Computed values

1. copper (Fm3̄m, #225), complex of two molybdenum atoms replacing two copper atoms, separated by 3.65 Å, their lattice sites by 3.57 Å, 4 host atoms adjacent to both, 108-site supercell: r²SCAN Mo magnetic moment 0.00 μB
2. iridium (Fm3̄m, #225), foreign Mo atom on the (111) crystal face, Mo substituting for a surface-layer Ir atom at the foot of the close-packed B-type step (triangular microfacet) on unreconstructed vicinal (332), terrace width 12.5 Å, one Mo per 8.1 Å of step: r²SCAN+rVV10 on rescaled PBEsol geometries Mo magnetic moment 0.0 μB
3. hafnium diboride (P6/mmm, #191), Mo diffusion via vacancies, Hf-site substitutional–vacancy pair, vacancy also on the Hf site: RPBE on r²SCAN geometries magnetic moment of Mo at the transition state 0.88 μB